Computed values

* MnV2O6 (I4/mmm): r2SCAN+U density 1.63 g/cm^3, decomposition energy ΔE_d (compound minus competing phases) 66 meV per atom
* ClZr₂ (R-3m, no. 166): r2SCAN+rVV10 heat of formation -1.01 eV/atom
* B₂F₂KLiO₃ (R32, no. 155): DFT-r2SCAN density 2.59 g/cm^3, decomposition energy ΔE_d (compound minus competing phases) 75 meV per atom, E_coh 5.54 eV/atom
* CoSiTa (Pnma, no. 62): DFT-r2SCAN density 11.38 g/cm^3, decomposition energy ΔE_d (compound minus competing phases) -121 meV per atom, E_coh 6.46 eV/atom, electronic density of states at the Fermi level N(E_F) 0.22 per eV per atom